First-principles data

Crystal  Space group  Theory  Result
orthorhombic CsTbZnSe₃  No. 63  r2SCAN+rVV10  stiffness matrix element C11 71.2 GPa; stiffness matrix element C12 16.4 GPa; stiffness matrix element C13 11.8 GPa; stiffness matrix element C22 38.1 GPa; stiffness matrix element C23 12.1 GPa; stiffness matrix element C33 88.3 GPa
monoclinic Ta₂V₄Ga₃C₃  No. 15  r²SCAN  gallium 4p occupation number per atom 2.3; occupied Ga 4p band center relative to the Fermi level -3.63 eV; carbon 2p occupation number per atom 3.3; occupied C 2p band center relative to the Fermi level -4.88 eV
MgCd2Se3  Imm2  r2SCAN+rVV10 shifted to the HSE06 gap  calculated onset energy in excess of the band gap E_g 0.05 eV; photon energy hν at the 10 per micron onset of direct absorption 3.39 eV; optical absorption coefficient for vertical transitions at a wavelength of 589 nm 0.00 per μm; theoretical maximum power conversion efficiency of a 0.5 μm thick solar cell from direct absorption 17.7 %
tetragonal BaAg₂In₂  No. 139  r²SCAN  resistivity–mean free path product along the worst axis 20.8 ×10⁻¹⁶ Ω m²
Ba3P3N7  P2/c  r2SCAN with spin–orbit coupling  spin splitting of the valence band 0.00 meV; spin-splitting parameter α of the valence band 0.00 eV Å; spin-orbit-induced spin splitting in the conduction band 0.00 meV; spin-splitting strength α in the conduction band 0.00 eV Å
(H3O)2LiTiF6  C2/m  r2SCAN+U+rVV10  saturation magnetic polarisation J_s 0.079 T
MgHg2Cd2Se5  I-4m2  HSE  calculated min. direct gap 0.97 eV; calculated E_gap with SO coupling 0.86 eV; calculated direct band gap with SOC 0.86 eV
C6H4CrErNO6  P212121  r2SCAN+rVV10  heat of formation -1.09 eV/atom